- amorphous InGaZn₄O₇ capped with amorphous HfO₂, O vacancy with added 2 H (charge +4; 1.2 Å into the amorphous InGaZn4O7 from the interface; nearest its centre are O at 1.4 Å, H at 1.7 Å and Zn at 2.0 Å) in a stack: PBEsol on HSE06 geometries (remark: atoms' shifts narrowly missed their lab check; one small model of the interface; includes a wider rearrangement of the stack; the passivant doesn't stay bonded at the defect) O 1s ΔBE due to the defect (initial state, single atom, r = 1.4 Å from the defect centre) 1.81 eV, Zn 2p ΔBE due to the defect (initial state, single atom, r = 2.0 Å from the defect centre) 0.52 eV, Hf 4f ΔBE due to the defect (initial state, single atom, r = 2.4 Å from the defect centre) 0.67 eV, O 1s ΔBE due to the defect (initial state, single atom, r = 2.4 Å from the defect centre) 0.80 eV, initial-state O 1s BE shift due to the defect for the atom with the lower of 2 distinct values 2.5 Å from its center 0.03 eV, defect-induced O 1s XPS binding energy shift in the initial-state approximation for the one atom of the higher-valued of 2 types located 2.5 Å from the center of the defect 0.69 eV
- amorphous HfO2 on monolayer MoS2, O dangling bond (backed by one Hf) (charge -1; 2.0 Å into the amorphous HfO2 from the interface; nearest its centre are O at 0.0 Å, Hf at 1.9 Å and Hf at 2.1 Å) in a stack: PBEsol on HSE06+D3(BJ) geometries (remark: atoms' shifts narrowly missed their lab check; one small model of the interface) O 1s ΔBE due to the defect (initial state, single atom, r = 2.9 Å from the defect centre) -0.18 eV, O 1s ΔBE due to the defect (initial state, single atom, r = 3.0 Å from the defect centre) -0.14 eV, initial-state O 1s BE shift due to the defect for the atom with the lower of 2 distinct values 3.4 Å from its center -0.23 eV, defect-induced O 1s XPS binding energy shift in the initial-state approximation for the one atom of the higher-valued of 2 types located 3.4 Å from the center of the defect -0.16 eV, Hf 4f ΔBE due to the defect (initial state, single atom, r = 3.4 Å from the defect centre) -0.32 eV, initial-state Hf 4f BE shift due to the defect for the atom with the lower of 2 distinct values 3.6 Å from its center -0.45 eV
- SiO2 on Si0.75Ge0.25(001) strained to Si, regular Si-Si bond (charge 0; 1.4 Å into the Si0.75Ge0.25 from the interface; nearest its centre are Si at 1.1 Å, Si at 1.1 Å and O at 2.2 Å) in a stack: PBEsol on HSE06 geometries (remark: atoms' shifts narrowly missed their lab check; one small model of the interface; the alloy is an ordered stand-in; atoms move off their sites) O 1s ΔBE due to the defect (initial state, single atom, r = 4.8 Å from the defect centre) 0.05 eV
- amorphous SiO₂ capped with amorphous HfO₂, O vacancy (charge +2; 3.1 Å into the amorphous SiO2 from the interface; nearest its centre are O at 1.3 Å, O at 2.0 Å and Si at 2.2 Å) in a stack: PBEsol on HSE06 geometries (remark: atoms' shifts narrowly missed their lab check; one small model of the interface; includes a wider rearrangement of the stack) O 1s ΔBE due to the defect (initial state, single atom, r = 1.3 Å from the defect centre) 0.20 eV, O 1s ΔBE due to the defect (initial state, single atom, r = 2.0 Å from the defect centre) 1.96 eV, initial-state Si 2p BE shift due to the defect for the atom with the lower of 2 distinct values 2.2 Å from its center 0.28 eV, defect-induced Si 2p XPS binding energy shift in the initial-state approximation for the one atom of the higher-valued of 2 types located 2.2 Å from the center of the defect 1.87 eV, O 1s ΔBE due to the defect (initial state, single atom, r = 2.5 Å from the defect centre) 1.92 eV, initial-state O 1s BE shift due to the defect for the atom with the lower of 2 distinct values 2.7 Å from its center 0.33 eV
- HfO₂/SiO₂/Si(001) stack with Al doping in the dielectric, Si dangling bond (backed by three Si) (charge +1; 1.0 Å into the Si from the Si/SiO2 interface at the channel's upper face; nearest its centre are Si at 0.0 Å, Si at 2.3 Å and Si at 2.3 Å) in a stack: PBEsol on HSE06 geometries (remark: atoms' shifts narrowly missed their lab check; one small model of the interface) O 1s ΔBE due to the defect (initial state, single atom, r = 3.3 Å from the defect centre) 0.31 eV, defect-induced initial-state Si 2p binding-energy shift averaged over 2 atoms 3.6 Å from the defect center 0.29 eV, Si 2p ΔBE due to the defect (initial state, single atom, r = 3.7 Å from the defect centre) 0.29 eV, Si 2p ΔBE due to the defect (initial state, single atom, r = 3.9 Å from the defect centre) 0.26 eV, defect-induced ΔE_B(Si 2p) (initial state, averaged over 2 atoms 4.0 Å from the defect center, lower of 2 distinct values there) 0.26 eV, defect-induced Si 2p XPS binding energy shift in the initial-state approximation for the one atom of the higher-valued of 2 types located 4.0 Å from the center of the defect 0.36 eV
- amorphous Al₂O₃ capacitor with W(110) electrodes and 6.2 excess O atoms per nm², Al on W's site (in the electrode's outer plane; nearest its centre are Al at 0.0 Å, O at 1.9 Å and W at 2.7 Å) in a stack: PBEsol on r²SCAN geometries (remark: atoms' shifts narrowly missed their lab check; one small model of the interface; the stack has a lower, rebuilt form; includes a wider rearrangement of the stack) O 1s ΔBE due to the defect (initial state, single atom, r = 4.2 Å from the defect centre) -0.02 eV
- amorphous SiO₂ capped with amorphous Al₂O₃, O vacancy with added F (charge -1; 1.1 Å into the amorphous Al2O3 from the interface; nearest its centre are F at 0.0 Å, Al at 1.7 Å and Al at 1.8 Å) in a stack: PBEsol on HSE06 geometries (remark: atoms' shifts narrowly missed their lab check; one small model of the interface; atoms move off their sites) O 1s ΔBE due to the defect (initial state, single atom, r = 2.7 Å from the defect centre) -0.54 eV, O 1s ΔBE due to the defect (initial state, single atom, r = 2.8 Å from the defect centre) -0.62 eV, O 1s ΔBE due to the defect (initial state, single atom, r = 2.9 Å from the defect centre) -0.48 eV, O 1s ΔBE due to the defect (initial state, single atom, r = 3.0 Å from the defect centre) -0.44 eV, Si 2p ΔBE due to the defect (initial state, single atom, r = 3.0 Å from the defect centre) -1.28 eV, O 1s ΔBE due to the defect (initial state, single atom, r = 3.2 Å from the defect centre) -0.52 eV
- monoclinic HfO2(010) between TiN(001) electrodes with 3.7 more O per nm², F on O's site (2.0 Å into the monoclinic HfO2(010) from the electrode's outer plane; nearest its centre are F at 0.0 Å, Hf at 2.2 Å and Ti at 2.2 Å) in a stack: PBEsol on r²SCAN geometries (remark: atoms' shifts narrowly missed their lab check; one small model of the interface) defect-induced O 1s XPS binding energy shift in the initial-state approximation for the one atom of the higher-valued of 2 types located 2.8 Å from the center of the defect 0.12 eV, N 1s ΔBE due to the defect (initial state, single atom, r = 2.8 Å from the defect centre) 0.04 eV, N 1s ΔBE due to the defect (initial state, single atom, r = 2.9 Å from the defect centre) 0.04 eV, Hf 4f ΔBE due to the defect (initial state, single atom, r = 3.0 Å from the defect centre) -0.03 eV, O 1s ΔBE due to the defect (initial state, single atom, r = 3.0 Å from the defect centre) 0.05 eV, O 1s ΔBE due to the defect (initial state, single atom, r = 3.1 Å from the defect centre) 0.05 eV